DFT results

MgCaTe<sub>2</sub> [R-3m]; GGA-PBEsol; volume: 28 Å³/atom
InSbO3 [R3m], at 1.5 GPa; DFT-LDA; lowest Γ-point phonon frequency excluding acoustic modes (imaginary reported as negative): 129.3 cm^-1; ⟨ε<sub>∞</sub>⟩: 4.619; long-wavelength refractive index n<sub>∞</sub> averaged over polarisation directions: 2.149; n<sub>e</sub> − n<sub>o</sub>: -0.088
Al<sub>3</sub>P<sub>2</sub>As [Imm2], ε<sub>biax</sub> = -1.6% in the (001) plane; r²SCAN; volume: 21 Å³/atom
Zn<sub>2</sub>CdSeTe<sub>2</sub> [P3m1]; PET-OMat-S+D3(BJ) (machine-learned potential); volume: 28 Å³/atom